Computed values

KSn2(AsO4)3 (R-3c) by r2SCAN → shear modulus G 32.4 GPa, modulus of elasticity 87.8 GPa, negative ratio of transverse to axial strain 0.35, mass per unit volume 4.17 g/cm³, hydrostatic bulk modulus 99.9 GPa, Ranganathan–Ostoja-Starzewski anisotropy index 2.0
NiCu (P-6m2) by r2SCAN → shear modulus G 73.4 GPa, modulus of elasticity 195 GPa, negative ratio of transverse to axial strain 0.33, mass per unit volume 9.31 g/cm³, hydrostatic bulk modulus 192 GPa, Ranganathan–Ostoja-Starzewski anisotropy index 0.54; vs experiment: Cu0.5Ni0.5 (alloy, Fm-3m): Young's modulus 200 GPa (film, homogeneous annealed foil, (111) texture, in-plane, microtensile test)
Sc4CuZn2Al (R-3m) by r2SCAN → shear modulus G 48.0 GPa, modulus of elasticity 121 GPa, negative ratio of transverse to axial strain 0.26, mass per unit volume 4.55 g/cm³, hydrostatic bulk modulus 84.7 GPa, Ranganathan–Ostoja-Starzewski anisotropy index 1.4
Fe2TeSe3 (Pm) by r2SCAN → shear modulus G 34.5 GPa, modulus of elasticity 86.1 GPa, negative ratio of transverse to axial strain 0.25, mass per unit volume 6.27 g/cm³, hydrostatic bulk modulus 54.2 GPa, Ranganathan–Ostoja-Starzewski anisotropy index 0.30
MgPt5Sb (P4/mmm) by r2SCAN → shear modulus G 73.8 GPa, modulus of elasticity 196 GPa, negative ratio of transverse to axial strain 0.33, mass per unit volume 15.7 g/cm³, hydrostatic bulk modulus 189 GPa, Ranganathan–Ostoja-Starzewski anisotropy index 0.35
Al3AsSe3 (Cm) by r²SCAN+rVV10 → shear modulus G 28.4 GPa, modulus of elasticity 70.9 GPa, negative ratio of transverse to axial strain 0.25, mass per unit volume 3.86 g/cm³, hydrostatic bulk modulus 46.7 GPa, Ranganathan–Ostoja-Starzewski anisotropy index 0.95
PdCu5Au2 (I4/mmm) by r2SCAN → shear modulus G 56.2 GPa, modulus of elasticity 152 GPa, negative ratio of transverse to axial strain 0.35, mass per unit volume 12.6 g/cm³, hydrostatic bulk modulus 166 GPa, Ranganathan–Ostoja-Starzewski anisotropy index 1.0
Mn3Ir4Al (Pmmm) by r2SCAN → shear modulus G 121 GPa, modulus of elasticity 309 GPa, negative ratio of transverse to axial strain 0.28, mass per unit volume 14.4 g/cm³, hydrostatic bulk modulus 235 GPa, Ranganathan–Ostoja-Starzewski anisotropy index 0.38